{"formula": "Cd2 Hf1 Nb1 O6", "sg": "#148", "xc": "DFT-HSE06", "net moment [μB per atom]": 0.00}
{"formula": "B2 Ca1 Co2", "sg": "#70", "xc": "DFT-r2SCAN", "net moment [μB per atom]": 0.00}
{"formula": "LuHfVB6", "sg": "Pbam", "xc": "DFT-HSE06", "net moment [μB per atom]": 0.00}
{"formula": "O12 Pb1 V4", "sg": "#60", "xc": "DFT-r2SCAN", "net moment [μB per atom]": 0.00}
{"formula": "Ge2 Nb1 Ta3 V6", "sg": "#156", "xc": "DFT-r2SCAN", "net moment [μB per atom]": 0.00}
{"formula": "CdSb2I2", "sg": "R-3m", "xc": "r²SCAN+D4", "net moment [μB per atom]": 0.00}
{"formula": "B1 Sc1", "sg": "#166", "xc": "r²SCAN+rVV10", "net moment [μB per atom]": 0.00}
{"formula": "Ba2 Hf1 Nb1 O6", "sg": "#225", "xc": "r²SCAN+rVV10", "net moment [μB per atom]": 0.00}
{"formula": "B4 MgS", "xc": "HSEsol", "net moment [μB per atom]": 0.00}
{"formula": "C1 Te2 Ti2", "sg": "#166", "xc": "optB86b-vdW", "net moment [μB per atom]": 0.00}
{"formula": "Ba2 Nb4 O9 Ta1", "sg": "#123", "xc": "DFT-r2SCAN", "net moment [μB per atom]": 0.00}
{"formula": "In1 Li1 Si1", "sg": "#216", "xc": "r²SCAN+rVV10", "net moment [μB per atom]": 0.00}